Computed values

Formula & Space group & System & Theory & Remark & Relaxation energy in charge state -1, from the equilibrium geometry of charge state -2 [eV] \\
\hline
monoclinic HfO2 & P21/c & Li on Hf's site, net spin 0 μB at charge -1 and 1 μB at charge -2, in a metastable form at charge -2 & DD-r2SCAN & one charge is never the lowest (negative U); from an extrapolated curve; such values missed their lab check & 3.00 \\